Simulation summary

Formula; Space group; Case; Theory; Remark; Result; lab value
ferroelectric orthorhombic zirconia (100) surface; -; film 10.4 angstroms in thickness; DFT (r2SCAN); doubtful: it includes the strain energy of another functional's geometry; surface energy σ 1.45 J/m2; ZrO2 (monoclinic, P21/c): mean surface energy = 3.4 J/m² (surface enthalpy, anhydrous surface, averaged over facets, calorimetry on nanoparticles)
calcium magnesium silicide (CaMgSi); Pnma; Mg_Ca⁰ defect, relative to the pure elements, supercell of 24 atoms; SevenNet-l3i5 (machine-learned potential); -; energy of formation 1.09 eV; -
Hf3Sn3N8; R-3m; V_Sn⁰ defect (6-fold site), relative to the pure elements, supercell of 28 atoms; DFT-PBEsol; -; energy of formation 7.04 eV; -
LiNbS3; R3c; -; HSE06@PBE; -; theoretical band gap E_g 1.76 eV; -
In3GaTeSe3; P3m1; -; MACE-MPA-0+D3(BJ) (machine-learned potential); -; "G_VRH 13.47 GPa; VRH-averaged elastic modulus E 34.82 GPa; C11 59.70 GPa; C12 22.11 GPa; C13 11.97 GPa; C33 44.83 GPa"; -
monoclinic InGaO3; C2/m; Ge_Ga defect, 1/6 substitution; DFT-PBE; -; substitution energy E_sub 1.26 eV; -
CoNiAs2; Pnnm; -; PET-OMat-S (machine-learned potential); -; heat of formation -0.26 eV/atom; -
InScGaAlO6; Cm; -; DFT-PBE; -; electron effective mass m* 0.34 m_0; -
RuCoAl2 (110) surface; P4/mmm; film 4.1 angstroms in thickness; DFT-PBE; doubtful: it includes the strain energy of another functional's geometry; surface energy σ 2.27 J/m2; -
In2Ga4SeS5; -; free-standing 2D crystal; DFT-PBEsol; doubtful; CBM depth below vacuum 4.45 eV; -
NbWGe2Si2 (010) surface; Cm; film 6.6 angstroms in thickness; r²SCAN+rVV10; -; N(E) within ~0.2 eV of E_F 0.503 states/eV per atom; -
SnPtTe4; P2/m; In substituting for Sn, 1 in 4; PBE+D3(BJ); -; substitution energy E_sub -0.15 eV; -